Computed values

glassy TiSi$_2$O$_6$, one triplet O2 molecule; r2SCAN on r2SCAN+rVV10 geometries (remark: not checked against measurements; a learned potential made the glass; the search can miss sites where the gas takes an electron or reacts); barrier to permeation (highest point of the easiest path through the glass, relative to the free gas, median over 5 cells) 0.95 eV; barrier to diffusion (highest point of the easiest path through the glass, relative to the lowest site, median over 5 cells) 1.01 eV
glassy ZrSiO$_4$, one Kr atom; r2SCAN+rVV10 (remark: not checked against measurements; a learned potential made the glass; in some cells what the saddle joins is unconfirmed); barrier to permeation (highest point of the easiest path through the glass, relative to the free gas, median over 5 cells) 3.21 eV; barrier to permeation with zero-point energy (highest point of the easiest path through the glass, relative to the free gas, median over 5 cells) 3.23 eV; barrier to diffusion (highest point of the easiest path through the glass, relative to the lowest site, median over 5 cells) 3.11 eV; barrier to diffusion with zero-point energy (highest point of the easiest path through the glass, relative to the lowest site, median over 5 cells) 3.12 eV
amorphous MgSiO3, one triplet O2 molecule, at one cell's bottleneck, in a ring of 2 Mg, 4 Si and 6 O atoms, centred 1.97 Å from the nearest atom of the undisturbed glass, closest contact O to O 2.25 Å; rev-vdW-DF2 on r2SCAN+rVV10 geometries (remark: not checked against measurements; a learned potential made the glass; bonds of the glass change; the search can miss sites where the gas takes an electron or reacts; a lower path may be missing); barrier to permeation (highest point of the easiest path through the glass, relative to the free gas) 2.76 eV; barrier to diffusion (highest point of the easiest path through the glass, relative to the lowest site) 2.28 eV
glassy Y$_2$O$_3$, one He atom, at one cell's bottleneck, in a ring of 3 Y and 3 O atoms, centred 1.92 Å from the nearest atom of the undisturbed glass, closest contact He to O 2.08 Å; r2SCAN on r2SCAN+rVV10 geometries (remark: not checked against measurements; a learned potential made the glass; bonds of the glass change); barrier to permeation (highest point of the easiest path through the glass, relative to the free gas) 1.43 eV; barrier to diffusion (highest point of the easiest path through the glass, relative to the lowest site) 0.98 eV
glassy Y$_2$Si$_2$O$_7$, one triplet O2 molecule; rev-vdW-DF2 on r2SCAN+rVV10 geometries (remark: not checked against measurements; a learned potential made the glass; the search can miss sites where the gas takes an electron or reacts; in some cells a lower path may be missing, or what the saddle joins is unconfirmed, or the barrier is only a lower bound for its path, or the gas is partly an ion, which semilocal DFT favours, or some of the gas's spin passes to the glass, or one of the path's saddles is unconfirmed, so the barrier may be too low, or the top is approximate, as no saddle converged); barrier to permeation (highest point of the easiest path through the glass, relative to the free gas, median over 5 cells) 2.69 eV; barrier to diffusion (highest point of the easiest path through the glass, relative to the lowest site, median over 5 cells) 2.33 eV
glassy GeS$_2$, one Kr atom, at the limiting aperture of a single model cell, centered 2.32 Å from the closest atom of the undeformed glass, with a nearest contact of 3.10 Å from diffusant Kr to network S; PBE0-D3(BJ) on r2SCAN+rVV10 geometries (remark: not checked against measurements; a learned potential made the glass); barrier to permeation (highest point of the easiest path through the glass, relative to the free gas) 0.52 eV; barrier to diffusion (highest point of the easiest path through the glass, relative to the lowest site) 0.87 eV
glassy GeO$_2$, one NH3 molecule, at one cell's bottleneck, in a ring of 9 Ge and 9 O atoms, centred 2.01 Å from the nearest atom of the undisturbed glass, closest contact H to O 2.07 Å; rev-vdW-DF2 on r2SCAN+rVV10 geometries (remark: not checked against measurements; a learned potential made the glass; a lower path may be missing); barrier to permeation (highest point of the easiest path through the glass, relative to the free gas) 0.14 eV; barrier to diffusion (highest point of the easiest path through the glass, relative to the lowest site) 1.91 eV
glassy Na$_2$Si$_2$O$_5$, one H2O molecule, at one cell's bottleneck, in a ring of 1 Na, 6 Si and 7 O atoms, centred 1.18 Å from the nearest atom of the undisturbed glass, closest contact H to O 1.43 Å; rev-vdW-DF2 on r2SCAN+rVV10 geometries (remark: not checked against measurements; a learned potential made the glass; bonds of the glass change; for the intact gas, which may also react with the glass; one of the path's saddles is unconfirmed, so the barrier may be too low; a lower path may be missing); barrier to permeation (highest point of the easiest path through the glass, relative to the free gas) 0.40 eV; barrier to diffusion (highest point of the easiest path through the glass, relative to the lowest site) 1.58 eV